First-principles data

Task: estimate the DFT (LDA) result for a neutral interstitial boron atom (B_i) in hexagonal MoN (P6_3/mmc) (32-site supercell).
Answer: DOS near E_F (about ±0.4 eV) 0.357 states/eV per atom

Task: estimate the DFT-PBEsol result for rhombohedral Ga4C (R-3m).
Answer: DOS near E_F (about ±0.4 eV) 0.288 states/eV per atom

Task: estimate the DFT-PBE result for a substitutional tungsten impurity at the niobium site (WNb) (site 3 of 3) in monoclinic TaNbCN (Pm) (1/6 substitution).
Answer: DOS near E_F (about ±0.4 eV) 0.362 states/eV per atom

Task: estimate the PBE+D3(BJ) result for monoclinic Mo3ReS5Se3 (Pm).
Answer: DOS near E_F (about ±0.4 eV) 0.253 states/eV per atom